At the transition-state theory on PBE0-D3(BJ) with Lindemann falloff level, the gas-phase reaction Zn(N(CH3)2)(C2H5) → ZnH(N(CH3)2) + C2H4 (remark: the same calculation in ωB97M-V missed its lab check on main-group rates) shows a log10 of the rate constant in s⁻¹ at 300 °C in 100 Pa of N₂ of -6.2.